First-principles data

According to r2SCAN, a substitutional Re impurity at the Mg site (Re_Mg) in wolframite-type magnesium molybdate (substituted fraction x = 1/4) (remark: doubtful: two programs disagree under PBEsol) has a substitutional energy of 5.54 eV. According to rev-vdW-DF2, a substitutional Re impurity at the Si site (Re_Si) in Co₂HfSi₂ (#139) (substituted fraction x = 1/10) (remark: doubtful: it includes the strain energy of another functional's geometry) has a substitutional energy of 3.08 eV. According to r2SCAN, a substitutional Co impurity at the Si site (Co_Si) (4-fold site) in Pt₂Si₃ (#194) (substituted fraction x = 1/18) has a substitutional energy of 1.24 eV. According to GAM, Ta substituting for U in Cs2UBr6 (Fm-3m) (1 in 4) (remark: doubtful: it includes the strain energy of another functional's geometry) has a substitutional energy of 3.89 eV. According to HSE06, Pb substituting for Al in HfTi2Al4 (I4/mmm) (1 in 16) has a substitutional energy of 1.07 eV. According to PET-OMat-S (machine-learned potential), Cu substituting for Fe in W2FeB2 (P4/mbm) (1 in 6) has a substitutional energy of 1.08 eV. At the HSE06+D3(BJ) level, Br substituting for S (site 1 of 2) in Pt2S2SeTe (P21/m) (1 in 8) (remark: doubtful: it includes the strain energy of another functional's geometry) shows a substitutional energy of 0.79 eV. According to LDA, a substitutional Re impurity at the Mn site (Re_Mn) in WMn₄Al (#216) (substituted fraction x = 1/16) (remark: doubtful: it includes the strain energy of another functional's geometry) has a substitutional energy of 0.74 eV. According to r²SCAN+D4, Cu substituting for Hg (next to 1 Cl and 1 P) in Hg2PCl2 (C2/m) (1 in 12) (remark: doubtful: it includes the strain energy of another functional's geometry) has a substitutional energy of 0.76 eV. At the PBEsol level, W substituting for Mo (14-fold site) in Mo4Cr3 (Cmmm) (1 in 16) shows a substitutional energy of 0.02 eV. At the r²SCAN+rVV10 level, a substitutional Bi impurity at the Se site (Bi_Se) (next to 3 Mo) in NbMoS₃Se (#8) (substituted fraction x = 1/6) shows a substitutional energy of 1.98 eV. According to r2SCAN, a substitutional Ge impurity at the Co site (Ge_Co) in VCo₃ (#221) (substituted fraction x = 1/24) has a substitutional energy of -0.49 eV. According to SevenNet-0 (machine-learned potential), a substitutional Se impurity at the As site (Se_As) (site 1 of 5) in Ga₃Al₄P₂As₅ (#160) (substituted fraction x = 1/15) has a substitutional energy of -0.33 eV. At the LDA level, a substitutional As impurity at the N site (As_N) (next to 2 Al and 2 Ga) in InGaAl₂N₄ (#38) (substituted fraction x = 1/32) (remark: doubtful: it includes the strain energy of another functional's geometry) shows a substitutional energy of 3.03 eV. According to SevenNet-0 (machine-learned potential), Al substituting for Ga in Sc5Ga2Te (Fmmm) (1 in 8) has a substitutional energy of 0.51 eV. According to r²SCAN+SOC, a substitutional Ag impurity at the Y site (Ag_Y) in AlB2-type yttrium disilicide (substituted fraction x = 1/8) has a substitutional energy of 3.75 eV.